{"compound": "rhombohedral Nb₆Ru₇", "space_group": "R-3m", "method": "DFT-HSE06", "density of states within about 0.4 eV of the Fermi level [states/eV per atom]": 0.926}
{"compound": "LaGaAl", "space_group": "P63/mmc", "system": "Pb substituting for Ga, 1 in 8", "method": "r2SCAN+SOC", "density of states within about 0.4 eV of the Fermi level [states/eV per atom]": 0.496}
{"compound": "LaGa2Al2", "space_group": "I4/mmm", "method": "DFT-HSE06", "density of states within about 0.4 eV of the Fermi level [states/eV per atom]": 0.383}
{"compound": "orthorhombic ordered Ti₄Al₂.₅Ga₀.₅", "space_group": "Immm", "method": "vdW-DF2", "density of states within about 0.4 eV of the Fermi level [states/eV per atom]": 0.695}